DFT results

Formula & Space group & Method & Remark & Highest zone-center phonon [cm⁻¹] \\
\hline
Cs2KRuC6N6 & Fm-3m & SevenNet-0 (machine-learned potential) & without LO-TO splitting & 2165 \\